DFT-HSE06 predicts that a substitutional Ir impurity at the B site in h-BN (P63/mmc, no. 194) has a d_NN(Ir–N) at q = +2 of 1.85 Å, a distance of the Ir atom from the lattice site, charge +2 of 1.14 Å, a d_NN(Ir–N) at q = +1 of 1.88 Å, a distance of the Ir atom from the lattice site, charge +1 of 1.19 Å, a d_NN(Ir–N) at q = 0 of 1.94 Å and a distance of the Ir atom from the lattice site, charge 0 of 1.28 Å.